{"formula": "Cu12Al3Si", "sg": "P4/mmm", "case": "(114) surface", "xc": "DFT-r2SCAN", "work function [eV]": 4.90}
{"formula": "Ta2S3", "sg": "P21/m", "case": "(10-1)-oriented surface", "xc": "r2SCAN+rVV10", "work function [eV]": 4.62}
{"formula": "lithium hexaboride (LiB6)", "sg": "Pm-3m", "case": "(111)-oriented surface", "xc": "DFT-r2SCAN", "work function [eV]": 5.60}
{"formula": "Nb7Mo2", "sg": "Immm", "case": "(031) surface", "xc": "DFT-r2SCAN", "work function [eV]": 4.54}